Task: estimate the r2SCAN shifted to the HSE06 gap + spin-orbit coupling result for potassium uranium tantalum oxide (KUTaO₆) [Imma, orthorhombic].
Answer: direct absorption onset at α = 1 μm⁻¹ 3.47 eV, calculated blueshift of the absorption onset from the bandgap 0.22 eV, direct absorption onset at α = 10 μm⁻¹ 4.34 eV, direct-transition absorption coefficient α(589 nm) 0.00 per μm and ideal solar cell efficiency for a 0.5 μm thick absorber with direct absorption only 1.3 %

Q: What does DFT (r2SCAN) give for TiNiRuIr intermetallic [Pmmm, orthorhombic]?
A: The unscreened Drude plasma energy is 5.83 eV, the lowest bare plasma energy over all polarisations is 5.01 eV, the lowest plasmon excitation energy is 12.11 eV, the solar-weighted absorptance of an optically thick sample is 34 %, the daylight transmission at 10 nm thickness is 8 % and the spectral width of the indefinite-permittivity range is 0.00 eV.

Task: estimate the DFT (r2SCAN) result for barium gold silicide (BaAuSi) [P2₁3, cubic].
Answer: real part of the dielectric function at 633 nm 5.8 and imaginary part of the relative permittivity at 633 nm 13

Task: estimate the r2SCAN+rVV10 result for BiF5 [C2/c].
Answer: number of 6s electrons per bismuth atom in filled states 0.9, normalized first moment of the occupied Bi 6s projected density of states about the VBM -7.78 eV, number of 6p electrons per bismuth atom in filled states 0.8, normalized first moment of the occupied Bi 6p projected density of states about the VBM -3.21 eV, number of 2p electrons per fluorine atom in filled states 5.5 and normalized first moment of the occupied F 2p projected density of states about the VBM -1.33 eV